- gaseous TiCl3(Me-amd), name: trichloro(N,N'-dimethylacetamidinato)titanium: binary-encounter-Bethe (BEB) theory on Hartree-Fock orbitals with an ωB97M-V threshold (remark: not checked against measurements) maximum total EI cross section 25.2 Å², electron kinetic energy at the ionisation cross-section peak (E_peak) 76 eV
- [Zr(OH)2(H2O)6]²⁺ + C2H6O2 = [Zr(C2H5O2)(OH)(H2O)5]²⁺ + 2 H2O (aqueous), ligand, in any protonation state: ethylene glycol: PBE0-D3(BJ)/SMD//B3LYP-D4 with no outer waters (remark: not checked against measurements, and ωB97M-V/SMD's mean absolute error on binding constants is 9.3 log units) decimal logarithm of the equilibrium constant K at 25 °C 3.0
- divanadium nitride (V2N) in P-31m, Au at the N position, most favorable crystallographically distinct site: optB86b-vdW on r2SCAN geometries (remark: not checked against measurements) dissolution energy of Au with bulk Au and N2 as reference states 8.02 eV
- glassy Ta3N5, reaction Ta-N + NH3 → Ta-NH2 + H-N of one molecule with one Ta-N bond, at one 2.2 Å bond picked for a low transition state and for a low product, with the attacked Ta bonded to 6 N, and the leaving N to 3 Ta at angles of 94° and 172° to the bond, in the product: r2SCAN+rVV10 (remark: a learned potential made the glass; other bonds change too; the attacked bond doesn't fully break) distance between the attacked Ta and the leaving N 2.29 Å, Ta–N_mol distance at the attacked Ta 2.17 Å, N(molecule)–H(transferred) distance 3.68 Å, distance of the transferred hydrogen atom from the leaving nitrogen atom 1.03 Å
- diffusion of the pair of substitutional S and a vacancy on Ni sites along the coincidence interface of NiAl(110) with two sheets of graphene, matched at 9:20 surface cells, rotated by 30°, graphene strained by 0.8% and -1.2%: RPBE+D4 (remark: the same calculation in r2SCAN missed its lab check; an idealized interface; a path might leave an antisite behind) migration barrier along [1-10] 2.24 eV, migration barrier along the easiest direction, referenced to bulk -0.69 eV, migration barrier in the easiest direction minus the bulk's, plus the segregation energy -3.33 eV
- hydroxylated α-cristobalite SiO2(101) (single silanols, 4.9 OH/nm²), band of the Si-O stretch of O bonded to Si and Ta (mixed with the motion of the slab's own bonds; one mode per cell) at the reacting site before the step Ta-O-H* + HfCl4 → Ta-O-HfCl3* + HCl (earlier: TaCl5 binds at O-H and loses Cl as HCl, then H2O replaces the grafted group's Cl with OH, releasing HCl (four times)), 1.6 nm² supercell: DFT (PBEsol) bond length averaged over the stretching bonds 1.618 Å
- AlI3* dissociation to AlI2* + I* on the Al/Ni termination of NiAl(110), EtCp-precovered at 3.0 nm⁻², 1.64 nm² surface supercell: rev-vdW-DF2 (remark: the saddle has no imaginary mode on a rigid slab) breaking Al-I bond distance at the TS 3.68 Å, Q_ads^TS (Bader, net) -0.06 e, ZPE difference between transition state and initial state -0.02 eV
- product complex of the gas-phase reaction Hf(MeCp)2(CH3)2 + SiH(NH2)3 → HfH(MeCp)2(CH3) + Si(CH3)(NH2)3, singlet; second reactant: a molecular model of a hydride on nitride; surface modeled: silicon nitride: PW6B95-D3(BJ)//ωB97X-D3(BJ) (remark: not checked against measurements) relative enthalpy at 298 K (vs. separated reactants) -59.8 kJ/mol